With r2SCAN, we obtain for fcc Al symmetric tilt Σ5 (210)/[001] GB with Bi solute (site of lowest segregation energy, one solute atom per 0.89 nm²) a shortest Bi-Al distance from the solute of 3.03 Å and a Voronoi volume of the Bi solute of 21.7 Å^3.
With binary-encounter-Bethe (BEB) theory on Hartree-Fock orbitals with an ωB97M-V threshold, we obtain for gaseous SbH2Et (name: ethyldihydridoantimony) (remark: not checked against measurements) a rate coefficient for ionization by electron impact (Maxwell–Boltzmann distribution, k_BT_e = 2 eV) of 4.6e-16 m³/s, a rate coefficient for ionization by electron impact (Maxwell–Boltzmann distribution, k_BT_e = 3 eV) of 3.2e-15 m³/s, a rate coefficient for ionization by electron impact (Maxwell–Boltzmann distribution, k_BT_e = 5 eV) of 1.9e-14 m³/s and a rate coefficient for ionization by electron impact (Maxwell–Boltzmann distribution, k_BT_e = 10 eV) of 8.7e-14 m³/s.
Calculations on Rh3LuB2 [P6/mmm] with RPBE (remark: not checked against measurements) yield a ballistic conductance per unit area across the (0001) plane of 0.960 ×10¹⁵ S/m², a ballistic conductance per unit area across the (10-10) plane of 0.308 ×10¹⁵ S/m², a ballistic conductance per unit area across the (11-20) plane of 0.313 ×10¹⁵ S/m², a ballistic conductance per unit area across the (10-11) plane of 0.817 ×10¹⁵ S/m² and a ballistic conductance per area, mean over all planes of 0.581 ×10¹⁵ S/m².
Calculations on polar orthorhombic (Pca21) ZrO2 with Ti on 25% of the cation sites (σ = 0, Zr24Ti8O64 SQS (one configuration), monodomain, direction 1 = longest axis, direction 3 = +P defined from the fluorite structure) with LDA (remark: not checked against measurements; functionals disagree widely) yield a piezoelectric coefficient e33 of -2.20 C/m².
With r2SCAN+rVV10, we obtain for CO adsorbed on amorphous HfO2 with 6.7 F per nm² (molecular adsorption, coverage 0.84 nm⁻²) (remark: one small patch, and a learned potential made the glass; the surface is metastable, as it has a lower form) a Bader net charge on the adsorbed molecule or its fragments of 0.06 e and an adsorption-induced change in vacuum level, ΔE_vac of -0.21 eV.
With harmonic transition-state theory on rev-vdW-DF2, we obtain for cleavage of hydrogen from surface-bound COH, with CO and H both staying adsorbed, on Al3Ta(110) terminated by aluminum (remark: this method missed its lab check on barriers) a log10 of the forward rate constant in s⁻¹ at 200 °C of 6.4, a log10 of the forward rate constant in s⁻¹ at 300 °C of 7.6 and a log10 of the forward rate constant in s⁻¹ at 400 °C of 8.4.
With HSE06 on r2SCAN geometries, we obtain for an O atom (bonded to 1 In and 3 Zn; 2.71 Å from the defect) at interstitial H (charge -1; as H on metal; nearest metals Zn at 1.6 Å, In at 2.0 Å, Zn at 2.3 Å, Zn at 2.8 Å and In at 3.3 Å) in amorphous In-Zn-O with In:Zn = 1:2 (remark: such values missed their lab check; a learned potential made the glass; usually not the lowest form at this charge) a C_Q(¹⁷O) of -4.96 MHz.
With transition-state theory on optB88-vdW//r2SCAN+rVV10, we obtain for the reaction O-H* + Si3H8 → O-SiH(SiH3)2* + H2 on amorphous Si2N2O with 1.7 NH2, 3.4 OH and 3.4 NH per nm² (1.18 nm² cell, gas at 10 Pa) (remark: r2SCAN+rVV10 missed its lab check on sticking probabilities; its edge-sharing tetrahedra may be unusually reactive; one patch of a glass that a learned potential made; the slab has a lower form) a log10 of the site-normalized net reaction rate in s⁻¹ at 150 °C, with competing channels neglected of -9.1, a log10 of the site-normalized net reaction rate in s⁻¹ at 250 °C, with competing channels neglected of -7.5, a log10 of the site-normalized net reaction rate in s⁻¹ at 350 °C, with competing channels neglected of -6.4 and a log10 of the site-normalized net reaction rate in s⁻¹ at 450 °C, with competing channels neglected of -5.6.
Calculations on O_i in a-InGaZnO4 (at a site where it rests at charge 0 as a peroxide ion, with O bonded to Ga at 1.84 Å, In at 2.18 Å, and O bonded to Zn at 1.98 Å, Zn at 2.02 Å, Fermi level at the conduction band minimum, against ½O2) with HISS (remark: a learned potential made the glass; not checked against measurements, and a related check on crystals missed; one site in one model) yield a formation energy at charge 0 of 0.89 eV and a formation energy at charge -2 of -1.79 eV.
Calculations on bulk InP (F-43m) in which 3.12% of the phosphorus sites are occupied by tellurium (impurity density 6.1×10²⁰ cm⁻³) (neutral dopant repeated periodically, cell clamped at the dopant-free r2SCAN+rVV10 lattice, SO coupling ignored) with TASK on r2SCAN geometries (remark: the same calculation in HSE06 missed its lab check; the sampled k-points may miss some valleys) yield an upward shift of the absorption onset energy (pristine host, same electron density, uniform neutralising background) of 0.792 eV, a m*_opt (undoped host + jellium, same electron concentration) of 0.281 m_e and a bare plasma energy of the jellium-doped host at the same electron density of 1.73 eV.
With scalar-relativistic r2SCAN, we obtain for an isolated pair of neutral W and Pt atoms (lowest electronic state found, the interaction energy over the bare nuclei's repulsion) (remark: not checked against measurements; lacks spin-orbit coupling, which matters here) a V(r)/[Z₁Z₂e²/(4πε₀r)] at a separation of 1.1 Å of 0.00239, a V(r)/[Z₁Z₂e²/(4πε₀r)] at a separation of 1.2 Å of 0.00158, a V(r)/[Z₁Z₂e²/(4πε₀r)] at a separation of 1.3 Å of 0.00104, a V(r)/[Z₁Z₂e²/(4πε₀r)] at a separation of 1.4 Å of 0.000664, a V(r)/[Z₁Z₂e²/(4πε₀r)] at a separation of 1.5 Å of 0.000405 and a V(r)/[Z₁Z₂e²/(4πε₀r)] at a separation of 1.6 Å of 0.000226.
Calculations on the anatase phase of TiO2 (-1% biaxially strained (112) film, C2/c structure, axes as in the parent anatase cell, taking a ≤ b) with PBEsol (remark: not checked against measurements) yield an a of 3.765 Å, a b-axis length of 3.765 Å, a unit-cell edge length c of 9.501 Å, a cell volume per formula unit of 33.66 Å^3 and a maximum absolute deviation of the lattice angles α, β, γ from 90° of 1.0 °.
Calculations on an O atom (bonded to 2 In and 1 Zn; 3.77 Å from the defect) at interstitial H (charge +1; as a hydroxyl; nearest metals Zn at 2.3 Å, In at 2.6 Å, In at 2.7 Å, In at 2.9 Å and In at 2.9 Å) in In-Ga-Zn oxide (amorphous, 2:1:1 metal atomic ratio) with r2SCAN (remark: such values missed their lab check; a learned potential made the glass) yield a C_Q(¹⁷O) of 2.79 MHz and an electric field gradient asymmetry parameter of 0.28.
Calculations on Au on Si's site next to N on Si's site in diamond cubic Si [Fd-3m] (charge +1, spin 1/2, about C1 symmetry, nucleus: Si with 4 Si at 2.32 to 2.36 Å, 6.09 Å from the atom with the most spin) with r2SCAN on HSE06 geometries (remark: the isotropic part lacks core polarization) yield an isotropic hyperfine constant a(²⁹Si) of -14.7 MHz and an A_dip(²⁹Si) (A∥ = A_iso + 2A_dip) of -4.65 MHz.
With r2SCAN+rVV10, we obtain for Mo(CO)6 adsorbed on AlN(0001) with a mixed 3:1 NH2:NH3 termination, one group on every top Al atom (A = 1.00 nm² per cell) (remark: the polar slab has an unscreened field) a dipole moment change per cell upon adsorption (positive end outward = positive) of -0.13 e Å, an adsorption-energy ZPE correction of 0.01 eV and an entropy change upon adsorption within the harmonic approximation, T = 250 °C, p = 1 bar of -165 J/(mol K).
With r2SCAN+rVV10, we obtain for the reaction Si-C + NH3 → Si-NH2 + H-C of one molecule with one Si-C bond in organosilicate glass (SiCOH) with 25% of its bridges as Si-CH2-Si (Si32C16O48H32 model) (3-bond average, typical sites) (remark: this method missed its lab check on reaction energies; the glass is a bond-switching model) a ΔE_rxn (vs. free molecule + empty glass, negative = favourable) of 0.20 eV.
Calculations on one Ru atom adsorbed on the Ta(110) slab with an applied equibiaxial tensile strain of 1.5% with r2SCAN+rVV10 (remark: not checked against measurements) yield a surface migration energy by the hopping mechanism, easiest direction of 0.700 eV.
With r2SCAN+rVV10, we obtain for an adsorbed Mo monomer on ML 1T-SnS2 (remark: may depend on the cell and k-mesh; functionals disagree on its spin) a shortest adatom–S bond length at the global-minimum site of 2.30 Å, a vertical adatom height in the most favourable adsorption site, referenced to the clean surface's outermost atom of 0.39 Å, a Bader charge at the preferred adsorption site of 1.09 e and an absolute value of the Hirshfeld-projected spin moment on the adatom, most stable site of 1.98 Bohr magnetons.
With ωB97M-V//ωB97X-D3(BJ), we obtain for the gas-phase ligand exchange IrCp(CO)2 + Al(CH3)3 → Ir(CH3)(CO)2 + Al(CH3)2Cp (remark: not checked against measurements; one step's saddle wasn't found in DFT) a singlet TS enthalpy at 298 K with respect to the isolated reactants (step 1 of 2) of 103.5 kJ/mol.
With r2SCAN, we obtain for La at the position of one Hf atom in amorphous HfO2 between Ru(0001) electrodes (site in the amorphous HfO2 film with 7 O bonds, 9.4 Å from the electrode's outermost plane at interface 2, 10.5×10¹³ cm⁻²) (remark: one site in one model) a charge state at the electrode Fermi level of -1 e, an electrons donated by the defect to the electrode (Bader) of -0.38, a lanthanum Bader charge of 2.19 e and a nearest-neighbour distance of the La atom (La–O) of 2.36 Å.
With PBEsol ΔSCF on r2SCAN+rVV10 geometries, we obtain for a C atom (in C5H7O2; bonded to O and 2 C; one of 2 alike) of reacted acetylacetone (enol) (split into C5H7O2 (on Al) and H (on O)) on pristine (0001) facet of α-phase Al2O3 (surface coverage 0.73 nm⁻²) (remark: not checked against measurements; other products may be lower; less sure, as electrons probably drifted into a level that the hole pulls down) a C 1s binding energy shift vs. gas-phase acetylacetone (reference C bonded to O and 2 C, bond lengths to non-H atoms 1.31, 1.38 and 1.49 Å) of -0.44 eV.
Calculations on Ru growth on Ru(0001) by thermal ALD with sequential exposures to (p-cymene)(trimethylenemethane)ruthenium and N2O (doses: 10 Pa for 2 s then 100 Pa for 10 s, with 5 s purges, cymene: p-cymene, tmm: trimethylenemethane) with a mean-field microkinetic model on optB88-vdW//rev-vdW-DF2 (worse than guessing on published processes) (remark: this model missed its lab check; the model has no sink for the precursor's carbon, so any that stays limits growth; no sign that the precursor is stable) yield an ALD process window, max. temperature (50–400 °C scanned) of 400 °C.
With r2SCAN+rVV10, we obtain for the reaction Ru(tmm)(CO)3 → Ru(tmm)(CO)2* + CO (Ru(tmm)(CO)3 = tricarbonyl(trimethylenemethane)ruthenium) at a full inhibitor layer of ethanol (bound by EtOH + OH* → C2H5O* + H2O; 4.7 per nm²), less one molecule per cell, on amorphous Ta2O5 with 4.7 OH per 100 Å² of surface (A = 1.27 nm² per cell) (remark: not checked against measurements; one patch of a glass that a learned potential made; the slab has a lower form) a reaction energy from the separated reactants to the adsorbed products of 1.21 eV and a reaction energy from the separated reactants to the separated products of 1.34 eV.
With r2SCAN on r2SCAN+rVV10 geometries, we obtain for an O atom (in C6H5CoO; bonded to C, and to 2 W of the surface) of reacted CoCp(CO)2 (split into C6H5CoO (on W) and CO (on W)) on pristine W(110) (surface coverage 0.88 nm⁻²) (remark: other products may be lower) a net Bader charge of the oxygen atom in the ground state of -1.13 e, a Bader charge of O with the core hole (hole charge included) of -0.75 e and an increase in the adsorbate's Bader electron population with the core hole (an overestimate of the charge transfer) of 0.80.